Calculated properties

Compound  Space group  Case  Theory  Result
Cs1 F2  I4/mmm  +1.8% shear strain between [110] and [001]  PBEsol  min. optical phonon freq. at Γ (imag. as negative) 109.2 1/cm
BeO₂ (beryllium peroxide)  Pa3̄  +2% biaxial strain in the (001) plane, other dimensions held  PBEsol  min. optical phonon freq. at Γ (imag. as negative) 281.8 1/cm; one-third of the trace of the high-frequency dielectric tensor 3.800; directionally averaged long-wavelength refractive index 1.949
La1 Pt2 Ti1 Zn1  I4̄m2  -  HSE06  min. optical phonon freq. at Γ (imag. as negative) 78.48 1/cm
Hf1 S1 Se7 Sn3  P3m1  -2.4% biaxial strain in the (0001) plane  r²SCAN+D3(BJ)  min. optical phonon freq. at Γ (imag. as negative) 14.39 1/cm